First-principles data

crystal  space group  case  functional  remark  result
ScMoB2  Amm2  (001) surface  BEEF-vdW, on RPBE's structures  -  O adsorption energy (BEEF-vdW) -2.69 eV
LaCu  Pnma, no. 62  (101) surface  BEEF-vdW, on RPBE's structures  relaxed again to a volume 8% larger than its try's  O adsorption energy (BEEF-vdW) -2.97 eV
TaPd12In3  Cmmm, no. 65  (010) surface, slab: large  BEEF-vdW, on RPBE's structures  -  O adsorption energy (BEEF-vdW) 0.93 eV
HfTiN2  R-3m, no. 166  (10-14) surface  BEEF-vdW, on RPBE's structures  -  O adsorption energy (BEEF-vdW) -1.12 eV
Fe5Ni2  C2/m, no. 12  (31-1) surface, slab: large  BEEF-vdW, on RPBE's structures  -  O adsorption energy (BEEF-vdW) -0.79 eV
Sc4Si2N  Pbam  (111) surface, slab: large  BEEF-vdW, on RPBE's structures  -  O adsorption energy (BEEF-vdW) -3.06 eV
Sc3Te  Cmcm, no. 63  (010) surface  BEEF-vdW, on RPBE's structures  -  O adsorption energy (BEEF-vdW) -4.19 eV
SrPt3Ge  P4/nmm  (201) surface  BEEF-vdW, on RPBE's structures  -  O adsorption energy (BEEF-vdW) 0.37 eV; E_ads of CO (BEEF-vdW) -1.24 eV; BEEF-vdW adsorption energy difference E_ads(O) − E_ads(CO) 1.61 eV
FeAl  P4/mmm, no. 123  (110) surface  BEEF-vdW, on RPBE's structures  -  O adsorption energy (BEEF-vdW) -1.02 eV; N adsorption energy (BEEF-vdW) -0.02 eV; difference in adsorption energies ΔE_ads(N) − ΔE_ads(O) at the BEEF-vdW level 0.99 eV
Mn4FeGe3  P-31m, no. 162  (0001) surface  BEEF-vdW, on RPBE's structures  -  O adsorption energy (BEEF-vdW) -0.53 eV
PtSe  R-3m, no. 166  (0001) surface  BEEF-vdW, on RPBE's structures  -  O adsorption energy (BEEF-vdW) 1.92 eV; E_ads of OOH (BEEF-vdW) 4.22 eV; BEEF-vdW adsorption energy difference E_ads(O) − E_ads(OOH) -2.30 eV
Ti3Re2Ag  P4/mmm, no. 123  (001) surface  BEEF-vdW, on RPBE's structures  -  O adsorption energy (BEEF-vdW) -2.52 eV; E_ads of OOH (BEEF-vdW) 3.44 eV; BEEF-vdW adsorption energy difference E_ads(O) − E_ads(OOH) -5.96 eV
TaGa2  Cmmm, no. 65  (311) surface, slab: large  BEEF-vdW, on RPBE's structures  -  O adsorption energy (BEEF-vdW) -1.18 eV
Hf5ZnSb3  P6_3/mcm, no. 193  (10-10) surface  BEEF-vdW, on RPBE's structures  -  O adsorption energy (BEEF-vdW) -3.08 eV
Sr2NiSi  R3m  (0001) surface  BEEF-vdW, on RPBE's structures  -  O adsorption energy (BEEF-vdW) -2.07 eV
NbMo  Cmmm  (010) surface  BEEF-vdW, on RPBE's structures  -  O adsorption energy (BEEF-vdW) -2.09 eV; N adsorption energy (BEEF-vdW) -1.72 eV; difference in adsorption energies ΔE_ads(N) − ΔE_ads(O) at the BEEF-vdW level 0.37 eV
Pt2NiGe  Fmmm, no. 69  (111) surface  BEEF-vdW, on RPBE's structures  -  O adsorption energy (BEEF-vdW) 0.75 eV; E_ads of CO (BEEF-vdW) -1.50 eV; BEEF-vdW adsorption energy difference E_ads(O) − E_ads(CO) 2.25 eV